Calculated properties

We ran r2SCAN+rVV10 with HSE06 band edges on P63/mmc InSe(0001) on R-3m Bi2Se3(0001) and found that its VBO (InSe relative to Bi2Se3) is 0.112 eV and its CBO (InSe relative to Bi2Se3) is 1.01 eV.
We ran r2SCAN+rVV10 on a film of cubic cobalt disilicide (110) on rhombohedral cadmium cyanamide (11-20) (remark: this method failed a lab check: work of separation) and found that its work of separation per unit area is 1.10 J/m^2.
When a film of hexagonal Ta2GaC(0001) on cubic ScPd3(111) is calculated with r2SCAN+rVV10, the work of separation per unit area is 4.42 J/m^2, the shortest film–substrate distance is 2.56 Å and the contact potential difference Φ(Ta2GaC) − Φ(ScPd3) is 0.502 eV.
When a tungsten(110) contact to 1L tungsten disulfide is calculated with r2SCAN+rVV10 with HSE06 band edges (remark: this method failed a lab check: a barrier's change between two contacts, against spectra), the Schottky barrier to the conduction band is 0.767 eV and the Schottky barrier to the valence band is 1.30 eV.
When CaFe2O4-type strontium indate (001) on a trigonal lanthanum oxide (0001) substrate is calculated with r2SCAN+rVV10 with HSE06 band edges, the VBO (SrIn2O4 relative to La2O3) is -0.318 eV and the CBO (SrIn2O4 relative to La2O3) is -2.10 eV.
When bcc tungsten(111) on top of rhombohedral thorium(IV) nitride (0001) is calculated with r2SCAN+rVV10 with HSE06 band edges (remark: this method failed a lab check: a barrier's change between two metals on one substrate), the Schottky barrier to the conduction band is 0.455 eV and the Schottky barrier to the valence band is 1.78 eV.
When a film of tetragonal Ti5Si4(100) on β-BaO2H2(011) is calculated with r2SCAN+rVV10, the shortest film–substrate distance is 1.94 Å and the interface dipole is 2.07 eV.
We ran r2SCAN+rVV10 with HSE06 band edges on P4mm PbTiO3(100) on Pnma Sb2Se3(100) and found that its VBO (PbTiO3 relative to Sb2Se3) is -0.425 eV and its CBO (PbTiO3 relative to Sb2Se3) is 1.09 eV.
When P42/nmc ZrO2(100) on Ima2 Ca2Al2O5(010) is calculated with r2SCAN+rVV10, the work of separation per unit area is 1.98 J/m^2, the shortest film–substrate distance is 1.79 Å and the interface dipole is -0.532 eV.
When a film of tetragonal trinickel phosphide (110) on cubic MgAg(100) is calculated with r2SCAN+rVV10, the work of separation per unit area is 2.22 J/m^2, the shortest film–substrate distance is 2.40 Å and the contact potential difference Φ(Ni3P) − Φ(MgAg) is 1.39 eV.
When the interface of silicon with Si0.46875Ge0.53125, pseudomorphic on Si(110) is calculated with HSE06 with spin–orbit coupling, the CBO (Si0.46875Ge0.53125 relative to Si) is 0.115 eV, the VBO (Si relative to Si0.46875Ge0.53125) is -0.574 eV, the calculated energy gap of Si is 1.12 eV and the calculated energy gap of Si0.46875Ge0.53125 is 0.663 eV.
When a film of cubic SrN2O6(110) on cuprite cuprous oxide (110) is calculated with r2SCAN+rVV10, the work of separation per unit area is 0.553 J/m^2, the shortest film–substrate distance is 1.87 Å and the interface dipole is -0.331 eV.
We ran r2SCAN+rVV10 with HSE06 band edges on orthorhombic Ag3Sn(001) on top of δ-ZnCl2(110) (remark: this method failed a lab check: a barrier's change between two metals on one substrate) and found that its Schottky barrier to the conduction band is 2.06 eV and its Schottky barrier to the valence band is 3.51 eV.
When tetragonal tellurium dioxide (100) on a hexagonal magnesium telluride (11-20) substrate, coincidence cell 3 is calculated with r2SCAN+rVV10 with HSE06 band edges, the VBO (TeO2 relative to MgTe) is -1.96 eV and the CBO (TeO2 relative to MgTe) is -0.949 eV.
We ran r2SCAN+rVV10 on a film of body-centered tetragonal indium(101) on bcc vanadium(110), coincidence cell 3 and found that its work of separation per unit area is 2.55 J/m^2, its shortest film–substrate distance is 2.72 Å and its contact potential difference Φ(In) − Φ(V) is -1.08 eV.
When δ-NbN(100) on top of rhombohedral barium hexafluoronickelate(IV) (11-20) is calculated with r2SCAN+rVV10 with HSE06 band edges (remark: this method failed a lab check: a barrier's change between two metals on one substrate), the Schottky barrier to the conduction band is 0.494 eV and the Schottky barrier to the valence band is 3.49 eV.
We ran r2SCAN+rVV10 on a film of fcc aluminum(111) on monoclinic lutetium niobate (22-1), coincidence cell 3 and found that its shortest film–substrate distance is 1.76 Å and its interface dipole is 0.308 eV.
When P63/mmc Os(10-10) on Im-3m W(110) is calculated with r2SCAN+rVV10, the work of separation per unit area is 6.50 J/m^2, the shortest film–substrate distance is 2.41 Å and the contact potential difference Φ(Os) − Φ(W) is 0.115 eV.
When a film of tetragonal Ba4As2O(001) on tetragonal AlInP2(100) [zincblende (110)] is calculated with r2SCAN+rVV10, the work of separation per unit area is 0.783 J/m^2, the shortest film–substrate distance is 2.52 Å and the interface dipole is -1.82 eV.
We ran r2SCAN+rVV10 with HSE06 band edges on hexagonal rhenium(0001) on top of gallium selenide (0001) [P63/mmc] (remark: this method failed a lab check: a barrier's change between two metals on one substrate) and found that its Schottky barrier to the conduction band is 0.596 eV and its Schottky barrier to the valence band is 1.20 eV.
We ran r2SCAN+rVV10 with HSE06 band edges on orthorhombic lanthanum yttrium oxide (110) on an orthorhombic strontium zinc oxide (001) substrate and found that its VBO (LaYO3 relative to SrZnO2) is -0.754 eV and its CBO (LaYO3 relative to SrZnO2) is 1.75 eV.
We ran r2SCAN+rVV10 with HSE06 band edges on monoclinic lutetium niobate (22-1) on a cubic silicon(111) substrate, coincidence cell 2 and found that its VBO (LuNbO4 relative to Si) is -4.37 eV and its CBO (LuNbO4 relative to Si) is -0.281 eV.
We ran HSE06 with spin–orbit coupling on the interface of In0.75Al0.25As0.25P0.75 with Al0.75Ga0.25As, pseudomorphic on GaAs(110) and found that its CBO (Al0.75Ga0.25As relative to In0.75Al0.25As0.25P0.75) is 0.147 eV, its VBO (In0.75Al0.25As0.25P0.75 relative to Al0.75Ga0.25As) is 0.140 eV, its calculated energy gap of In0.75Al0.25As0.25P0.75 is 1.67 eV and its calculated energy gap of Al0.75Ga0.25As is 1.95 eV.
When I4/mmm Ca4As2O(001) on R-3m Bi2Te3(0001) is calculated with r2SCAN+rVV10, the work of separation per unit area is 0.432 J/m^2, the shortest film–substrate distance is 3.16 Å and the interface dipole is -0.797 eV.